Simulation summary

Si20C19Br in P3m1 by r2SCAN → a-axis lattice constant 6.230 Å, lattice constant c 12.79 Å
Cu3Ag4 in R3m by r2SCAN → a-axis lattice constant 2.793 Å, lattice constant c 46.47 Å
GaCr3Zn2Se8 in R-3m by r2SCAN (remark: not the ground state) → a-axis lattice constant 7.477 Å, lattice constant c 18.33 Å
CuAu-type IrNb, niobium-site zirconium (Zr_Nb), 1 in every 16 substituted by r2SCAN → a-axis lattice constant 2.874 Å, lattice constant c 3.862 Å, average distance from the dopant site to its 12 nearest neighbors 2.877 Å, volume change per atom 0.710 %
WTi2Si2 in P4/mbm by r2SCAN → a-axis lattice constant 6.511 Å, lattice constant c 3.459 Å
Zn2SiO4 in R-3, zinc-site gallium (Ga_Zn) (site 2 of 2), 1 in every 12 substituted by r2SCAN → a-axis lattice constant 13.95 Å, lattice constant c 9.315 Å, average distance from the dopant site to its 4 nearest neighbors 1.866 Å, volume change per atom 0.559 %
Ti3B4 in Immm, Br substituting for B (3-fold site), 5% Br by r2SCAN → a-axis lattice constant 3.071 Å, unit cell dimension b 3.303 Å, lattice constant c 13.89 Å, average distance from the dopant site to its 3 nearest neighbors 2.189 Å, volume change per atom 3.966 %
VNbO5 in Pnma, oxygen-site carbon (C_O) (site 3 of 4), 1 in every 20 substituted by HSE06 → a-axis lattice constant 11.96 Å, unit cell dimension b 5.543 Å, lattice constant c 6.996 Å, mean dopant–nearest-neighbour distance 1.863 Å, volume change per atom 1.696 %
Pa3As4 in I-43d, arsenic-site antimony (Sb_As), 1 in every 16 substituted by r2SCAN → a-axis lattice constant 8.601 Å, average distance from the dopant site to its 9 nearest neighbors 3.119 Å, volume change per atom 1.351 %
PdNa2Cl6 in R-3 by HSE06+D3 → a-axis lattice constant 6.699 Å, lattice constant c 16.48 Å, D_calc 2.839 g/cm^3, mean nearest-neighbour distance 2.418 Å, mean interlayer distance 5.494 Å
Cu4Ni3Co in R3m by r2SCAN → a-axis lattice constant 2.483 Å, lattice constant c 49.50 Å, D_calc 9.224 g/cm^3, mean nearest-neighbour distance 2.471 Å, minimum atomic pair distance r_min 2.437 Å
GaHf6Sb2 in P-62m, antimony-site lead (Pb_Sb), 1 in every 6 substituted by r2SCAN → a-axis lattice constant 7.543 Å, lattice constant c 3.872 Å, average distance from the dopant site to its 9 nearest neighbors 2.997 Å, volume change per atom 0.484 %
Cu2ZnSiS4 in Pc, Bi substituting for Si, 1 in 4 by r2SCAN → a-axis lattice constant 6.187 Å, unit cell dimension b 6.470 Å, lattice constant c 9.703 Å, average distance from the dopant site to its 4 nearest neighbors 2.604 Å, volume change per atom 4.284 %
1T-TiS2 in P-3m1, titanium-site lead (Pb_Ti), 1 in every 9 substituted by r2SCAN+rVV10 → a-axis lattice constant 3.468 Å, lattice constant c 5.765 Å, average distance from the dopant site to its 6 nearest neighbors 2.629 Å, volume change per atom 3.836 %
InAg8Au2 in C2/m by r2SCAN → a-axis lattice constant 14.90 Å, unit cell dimension b 4.138 Å, lattice constant c 6.540 Å, D_calc 11.70 g/cm^3, mean nearest-neighbour distance 2.897 Å, β (conventional cell) 105.1 deg
chalcopyrite CuBSe2 in I-42d, copper-site lithium (Li_Cu), 1 in every 10 substituted by r2SCAN → a-axis lattice constant 5.308 Å, lattice constant c 9.628 Å, average distance from the dopant site to its 4 nearest neighbors 2.418 Å, volume change per atom 0.330 %